rev-vdW-DF2 gives WCo2 (Immm) a volume of 12.0 Å³/atom.
DFT-PBEsol predicts that Pd5Sn (C2/m) (biaxial ε∥ = -3%, (010) plane) has a volume of 15.0 Å³/atom.
DFT-PBEsol gives Co2AgAl (P3m1) (uniaxial strain ∥ [1-100]: +1%) a N(E) within ~0.2 eV of EF of 0.797 states/eV per atom, a mean Fermi speed of 2.914 10⁵ m/s, a near-EF spin polarization of -47.58 %, a largest atomic spin magnetic moment of 1.833 μB, an energy relative to the unstrained structure of 0.487 meV per atom and a tension-positive uniaxial stress of 1.404 GPa.
DFT (r2SCAN) predicts that AlPbO3 (P-31m) (uniaxial strain ∥ [11-20]: +0.5%) has a calculated minimum vertical band gap of 0.520 eV.